First-principles data

Q: What does rVV10 give for HfNb$_2$Se$_6$ in C2/m?
A: The DOS within ~0.2 eV of E$_F$ is 0.587 states/eV per atom.

Q: What does r2SCAN meta-GGA give for a neutral interstitial O atom (O$_{\mathrm{i}}$) in Ga$_3$N$_2$P in R3 (24-atom supercell)?
A: The calculated largest energy gap near the Fermi level is 0.805 eV and the calculated gap between the highest occupied and lowest unoccupied levels is 0.805 eV.

Task: estimate the optB88-vdW result for Sc$_2$Ru$_3$Al(010) in Cmmm (d$_{slab}$ = 19.7 Å).
Answer: electron work function 4.45 eV

Task: estimate the GGA-PBEsol result for AgSn$_2$Se$_3$ in Immm.
Answer: calculated bandgap 0.00 eV

Task: estimate the r2SCAN meta-GGA result for TaMoSi in P-62m.
Answer: DOS within ~0.2 eV of E$_F$ 0.321 states/eV per atom

Task: estimate the r2SCAN meta-GGA result for a neutral Y vacancy (site 1 of 3) in Y6ScAlN8 in R-3m (48-atom cell, from the pure elements).
Answer: formation enthalpy 9.39 eV

Q: What does GGA-PBEsol give for MoGeSi in P4/nmm?
A: The DOS within ~0.4 eV of E$_F$ is 0.142 states/eV per atom.

Task: estimate the DFT-LDA result for CoAuSn6 in R-3.
Answer: DOS within ~0.4 eV of E$_F$ 0.546 states/eV per atom